MgNb35N18 (space group Cm), Mg as a dilute alloying solute / DFT-r2SCAN / enthalpy of solution of the dopant: 0.67 eV / dopant ΔH_sol at saturation: 0.86 eV / change in supercell volume induced by a single dopant atom: -0.4 Å³ / solute-vacancy binding energy: 0.25 eV
Y7Ga16Sb (space group Amm2), Sb as a dilute alloying solute / DFT-r2SCAN / enthalpy of solution of the dopant: -0.32 eV / dopant ΔH_sol at saturation: 0.99 eV / change in supercell volume induced by a single dopant atom: 8.4 Å³ / solute-vacancy binding energy: 1.18 eV
LaAg35 (space group P4/mmm), La as a dilute alloying solute / DFT-r2SCAN / enthalpy of solution of the dopant: 0.12 eV / dopant ΔH_sol at saturation: 1.30 eV / change in supercell volume induced by a single dopant atom: 19.5 Å³
Hf15NbGe16 (space group Cm), Nb as a dilute alloying solute / DFT (LDA) / enthalpy of solution of the dopant: -0.41 eV / dopant ΔH_sol at saturation: 0.79 eV / change in supercell volume induced by a single dopant atom: -2.7 Å³ / solute-vacancy binding energy: 0.25 eV
Hf15MoC16 (space group Im-3m), Mo as a dilute alloying solute / DFT-r2SCAN / enthalpy of solution of the dopant: 0.09 eV / dopant ΔH_sol at saturation: 0.48 eV / change in supercell volume induced by a single dopant atom: -5.6 Å³ / solute-vacancy binding energy: 0.45 eV